Simulation summary

## AgCu₆Ir (P4/mmm, #123), Cu(Ag) (q = 0) center, 32-atom cell, from the pure elements
PBEsol results
formation energy E_f: -0.16 eV

## ordered AlP₀.₅As₀.₅ (Pca2₁, #29), Vac(P) (q = 0) center, 32-atom cell, from the pure elements
LDA results
remark: doubtful: it includes the strain energy of another functional's geometry
formation energy E_f: 3.11 eV

## Cl₆CsMnV (P312, #149), Csᵢ (q = 0) center, 27-atom cell, from the pure elements
vdW-DF2 results
remark: doubtful: it includes the strain energy of another functional's geometry
formation energy E_f: -2.98 eV

## HfSSe₇Sn₃ (P3m1, #156), Vac(Se) (q = 0) center (site 2 of 7), 36-atom cell, from the pure elements
MACE-MPA-0+D3(BJ) (machine-learned potential) results
formation energy E_f: 3.22 eV

## NbS₈Zr₃ (R3̄m, #166), Sᵢ (q = 0) center, 24-atom cell, from the pure elements
rVV10 results
formation energy E_f: 0.92 eV

## Ti3InS6 (R-3), neutral Ti interstitial, 40-atom cell, from the pure elements
LDA results
remark: doubtful: it includes the strain energy of another functional's geometry
formation energy E_f: -1.12 eV

## Ge₃Ta₂Ti₃ (P6₃/mcm, #193), Vac(Ge) (q = 0) center, 32-atom cell, from the pure elements
LAK results
remark: doubtful: it includes the strain energy of another functional's geometry
formation energy E_f: 3.30 eV

## CaPd6Cu6 (C2/m), neutral Cu vacancy (site 1 of 2), 26-atom cell, from the pure elements
SG4 results
remark: doubtful: it includes the strain energy of another functional's geometry
formation energy E_f: 1.51 eV

## rock-salt CdO, Vac(Cd) (q = 0) center, 32-atom cell, O-rich
r2SCAN results
formation energy E_f: 2.07 eV

## HfPdZr₂ (P4/mmm, #123), Vac(Hf) (q = 0) center, 32-atom cell, from the pure elements
vdW-DF-cx results
remark: doubtful: it includes the strain energy of another functional's geometry
formation energy E_f: 3.26 eV

## IrNb₂Rh (P4/mmm, #123), Nb(Ir) (q = 0) center, 32-atom cell, from the pure elements
r2SCAN results
formation energy E_f: 1.86 eV

## Br₂I₂Zr (P1̄, #2), Vac(Br) (q = 0) center, 30-atom cell, from the pure elements
rVV10 results
remark: doubtful: it relaxed to a cell whose proportions differ from the given one's by over 8%
formation energy E_f: 2.88 eV

## CrMoTa₄ (P4/mmm, #123), Vac(Mo) (q = 0) center, 24-atom cell, from the pure elements
r²SCAN+rVV10 results
formation energy E_f: 3.01 eV

## CdSeTeZn (I2₁2₁2₁, #24), Vac(Te) (q = 0) center (site 2 of 2), 32-atom cell, from the pure elements
HSE06 results
formation energy E_f: 2.92 eV

## IrNbNi₄ (F4̄3m, #216), Ni(Ir) (q = 0) center, 24-atom cell, from the pure elements
r²SCAN+rVV10 results
formation energy E_f: 0.67 eV

## Ag₃Al₄Zn₄ (P1̄, #2), Vac(Ag) (q = 0) center (next to 2 Ag, 5 Al and 5 Zn), 33-atom cell, from the pure elements
HSE06 results
remark: doubtful: it includes the strain energy of another functional's geometry
formation energy E_f: 0.53 eV